Simulation summary

TiFeNiGa in F-43m by r²SCAN -> unscreened intraband plasma energy 3.27 eV, lowest bulk plasmon energy 16.08 eV, opaque-surface solar absorptance α_sol 47 %, visible light transmission (VLT) through a 10 nm film 22 %, average interband dielectric loss factor ε″ over the 800–2500 nm band 32
Th7Os3 in P63mc by r²SCAN -> unscreened intraband plasma energy 1.96 eV, minimum Drude plasma frequency over polarization directions 1.90 eV, lowest bulk plasmon energy 13.23 eV, LSPR quality factor −ε′/ε″ (λ = 633 nm) 0.35, opaque-surface solar absorptance α_sol 33 %, visible light transmission (VLT) through a 10 nm film 18 %